DFT results

rhombohedral Bi1 O6 Sb1 Sr2 [R3̄] | HSE | calculated least direct gap 4.09 eV